r2SCAN+rVV10 run on Fe₂GeO₅ (001) surface in No. 63, 14.2 Å slab finished: maximum spin magnetic moment on a single atom = 4.001 Bohr magnetons
DFT (r2SCAN) run on γ2-Mn₅Al₈, titanium incorporated on the aluminum sublattice (next to 8 Al and 3 Mn), 1 out of 16 (remark: doubtful: the cells may be in different spin or electronic states, so their differences needn't come from the stated change) finished: substitution energy = -0.79 eV
hybrid DFT (HSE06) run on In₄Al₄S₇I in No. 8, widely separated impurity pair (remark: doubtful: it includes the strain energy of another functional's geometry) finished: pair interaction energy (negative = attractive) = 0.333 eV
DFT (r2SCAN) run on BiSO3F in P21/m (remark: without LO-TO splitting) finished: highest phonon wavenumber at q = 0 (without LO–TO splitting) = 965 cm^-1
DFT (r2SCAN) run on LuGaC in P21/m finished: atomic volume = 15.0 A^3/atom
r2SCAN+D4 run on AgCu₄Zn₈ in No. 12, neutral interstitial hydrogen atom, supercell of 26 atoms finished: density of states N(E) averaged over approximately EF ± 0.4 eV = 0.169 states/eV per atom
r2SCAN+rVV10 run on Cs₂SrMnBr₆ in No. 164, neutral bromine self-interstitial, 30-atom supercell, elemental reference states (remark: doubtful: it includes the strain energy of another functional's geometry) finished: ΔEf = -0.26 eV
DFT (r2SCAN) run on LiEuPSe₄ in No. 40, neutral europium vacancy defect, supercell of 28 atoms finished: density of states N(E) averaged over approximately EF ± 0.4 eV = 0.649 states/eV per atom, spin polarization around the Fermi energy = 62.42 %, total magnetic moment per cell = 19.1 Bohr magnetons, maximum spin magnetic moment on a single atom = 6.642 Bohr magnetons
hybrid DFT (HSE06) run on Ni₅CuAl₄ (110) surface in No. 123, 4.1 Å slab finished: work function = 4.67 eV
hybrid DFT (HSE06) run on ZnSe, nickel incorporated on the zinc sublattice, 12.5% Ni doping finished: total magnetic moment per cell = 2 Bohr magnetons
PET-OMat-S (machine-learned potential) run on PuCu₂Si₂ (100) surface in No. 139, 3.9 Å slab (remark: not the ground state) finished: specific surface energy = 1.53 J/m^2
hybrid DFT (HSE06) run on La3Sc3As2S in Cm finished: density of states N(E) averaged over approximately EF ± 0.4 eV = 0.710 states/eV per atom
DFT (PBEsol) run on Mg₂Ni₃Si in No. 166, neutral interstitial nitrogen atom, 24-atom supercell, elemental reference states finished: ΔEf = 1.09 eV
DFT (r2SCAN) run on Ir₂PtCo₃ in No. 123 (remark: doubtful) finished: Voigt–Reuss–Hill shear modulus = 114.8 GPa, E_Hill = 297.1 GPa, single-crystal elastic constant C11 = 444.2 GPa, single-crystal elastic constant C12 = 87.12 GPa, single-crystal elastic constant C13 = 193.3 GPa, single-crystal elastic constant C33 = 326.8 GPa
DFT (r2SCAN) run on ordered Ga₀.₇₅Al₀.₂₅P₀.₂₅Sb₀.₇₅ in No. 156 finished: atomic volume = 26.6 A^3/atom
hybrid DFT (HSE06) run on YWO₄ (010) surface in No. 65, 6.9 Å slab (remark: doubtful) finished: work function = 3.76 eV
DFT (PBEsol) run on PbFe2P4O14 in P-1, S substituting for O (site 1 of 7), 1 in 28 (remark: not the ground state) finished: calculated width of the largest electronic gap close to EF = 0.539 eV, calculated occupied-unoccupied gap = 0.539 eV
DFT (LDA) run on ordered Cd₀.₂₅Hg₀.₇₅Te in No. 115, gold incorporated on the mercury sublattice (site 2 of 2), 1 out of 12 (remark: doubtful: it includes the strain energy of another functional's geometry) finished: substitution energy = 1.08 eV
DFT (PBEsol) run on ordered Ba₀.₅Sr₀.₂₅Ca₀.₂₅ (110) surface in No. 216, 13.3 Å slab finished: work function = 2.59 eV
r2SCAN+SOC run on Ba8Rh3Ag in R-3m, neutral Rh vacancy, 24-atom cell finished: density of states N(E) averaged over approximately EF ± 0.4 eV = 0.673 states/eV per atom
SevenNet-0 (machine-learned potential) run on Y₃NiPtAg₃ in No. 190 finished: atomic volume = 21.6 A^3/atom
EAM (force field) run on Ag₅Al₃ (100) surface in No. 12, 9.2 Å slab finished: specific surface energy = 1.09 J/m^2
vdW-DF run on Hf₂TaS₂Se₄ in No. 156, neutral sulfur vacancy defect (next to 3 Ta), 36-atom supercell, elemental reference states (remark: doubtful: it includes the strain energy of another functional's geometry) finished: ΔEf = 2.87 eV
hybrid DFT (HSE06) run on La3Pd6Zn2Al in P-3m1, (10-10) surface, 4.9 Å film (remark: doubtful: it includes the strain energy of another functional's geometry) finished: specific surface energy = 1.01 J/m^2